Computed values

| Crystal | Space group | Method | Remark | Energy of mixing from Cd4SSe3 and Hg4SSe3 in the Amm2 structure [meV/atom] |
|---|---|---|---|---|
| Cd2Hg2SSe3 | No. 38 | B1WC | doubtful: it includes the strain energy of another functional's geometry | 6.136 |
| CdHg3SSe3 | No. 38 | LAK | doubtful: it includes the strain energy of another functional's geometry | -1.869 |